At the r2SCAN level, monoclinic Ti<sub>5</sub>C<sub>2</sub>N<sub>3</sub> in C2/m shows a N(E) within ~0.4 eV of E<sub>F</sub> of 0.316 states/eV per atom.

According to PBEsol, a monoclinic MoFeSi<sub>2</sub>(001) slab in P2<sub>1</sub> (14.0 Å film) has an average nearest-neighbor distance of 2.346 Å, a geometric slab thickness excluding atomic radii of 12.67 Å and a minimum distance between any two atoms of 2.259 Å.

According to revTPSS, a Mn<sub>Ta</sub> center in trigonal Ta<sub>2</sub>HfC<sub>3</sub> in P-3m1 (1 in 8) has a N(E) within ~0.4 eV of E<sub>F</sub> of 0.288 states/eV per atom.

According to PBEsol+D3(BJ), an As<sub>S</sub> center (site 2 of 2) in trigonal SnSSe in P3m1 (1 in 8) (remark: doubtful: it includes the strain energy of another functional's geometry) has a ΔE<sub>sub</sub> of 1.58 eV.

At the PBE+D3 level, orthorhombic Al<sub>4</sub>GaAs<sub>5</sub> in Imm2 shows a hole eff. mass (directional harmonic avg.) of 0.201 mₑ.

At the optB86b-vdW level, a sheet of Sn2SeTe in P21/m (2 layers) shows a theoretical direct band gap of 0.823 eV.

At the r2SCAN level, an orthorhombic TiWO<sub>4</sub>(100) slab in Imm2 (6.0 Å film) shows a total magnetic moment per atom of 0.11 μB per atom.

According to PBE+D3(BJ), monoclinic MoWS<sub>2</sub>Se<sub>2</sub> in Cm has a volume per atom of 18.5 Å³ per atom.